DFT results

* Cu2ZnSiS4 in Pmn21: an independent-particle absorption spectrum (r2SCAN, shifted to HSE06's gap) birefringence at 589 nm 0.091, refractive index at 589 nm 2.62, calculated height of the onset of absorption above the band gap 0.27 eV
* CsRbBr6 (cesium rubidium bromide) in P2_1: an independent-particle absorption spectrum (r2SCAN, shifted to HSE06's gap) birefringence at 589 nm 1.079, refractive index at 589 nm 2.19, calculated height of the onset of absorption above the band gap 0.20 eV
* Li2Ge3ON4 in Pca21: an independent-particle absorption spectrum (r2SCAN+rVV10, shifted to HSE06's gap) birefringence at 589 nm 0.025, refractive index at 589 nm 2.08, calculated height of the onset of absorption above the band gap 0.05 eV
* Cd2WS4Br2 in Cm: an independent-particle absorption spectrum (r2SCAN+rVV10, shifted to HSE06's gap) birefringence at 589 nm 0.081, refractive index at 589 nm 3.00, calculated height of the onset of absorption above the band gap 0.08 eV